RPBE on rescaled r2SCAN geometries predicts that the Si-Cl complex formed by replacing two Mo atoms with one Si and one Cl in Mo (Im-3m) (108-site supercell, 3.01 Å apart, on lattice sites 3.15 Å apart, sharing 4 host neighbours) (remark: the same calculation in r2SCAN missed its lab check on indium's pairs in Cu and Ag; may not be converged with the k-mesh) has a binding energy (positive if they attract) of -0.031 eV.

RPBE on rescaled r2SCAN geometries gives the Al-Mo complex formed by replacing two Cu atoms with one Al and one Mo in Cu (Fm-3m) (108-site supercell) (remark: the same calculation in r2SCAN missed its lab check on indium's pairs in Cu and Ag) a binding energy (of the most stable configuration found, positive if they attract) of 0.144 eV.